First-principles data

amorphous Al$_2$O$_3$ with 7.2 OH groups/nm², surface Al atom (bonded to 5 O, and to N of the adsorbate; 1.9 Å below the adsorbate-free surface's top heavy atom) beside intact adsorbed NH3, θ = 0.90 nm⁻² by PBEsol ΔSCF on r²SCAN+rVV10 geometries (remark: one small patch, and a learned potential made the glass; the surface is metastable, as it has a lower form; its calibration, in a metal, may not carry over) -> Al 2p3/2 core-electron binding energy (CEBE) from the adsorbate-free substrate's vacuum level on a scale anchored to one measured line 79.55 eV